Simulation summary

Q: What does CCSD(T)//ωB97X-D3(BJ) give for the gas-phase ligand exchange SiF4 + AlCl3 → SiClF3 + AlCl2F (remark: not checked against measurements; the saddle lies below the separated products)?
A: The ΔH‡(298 K) relative to separated reactants on the singlet surface is 32.8 kJ/mol.

Task: estimate the r2SCAN+rVV10 result for the reaction O-H* + SiMe2(NMe2)2 → O-SiMe2(NMe2)* + HNMe2 (first ligand exchange) on hydroxylated (0001) surface of α-Al₂O₃ with a bridging OH density of 15.3 nm⁻² (A = 1.37 nm² per surface cell) (remark: this method missed its lab check on barriers).
Answer: energy barrier measured from the adsorbed state 1.90 eV, transition-state energy relative to the separated reactants 1.07 eV, reverse barrier from the adsorbed products 2.50 eV and effective energy barrier including the desorption step (largest climb from any state to any later state) 1.90 eV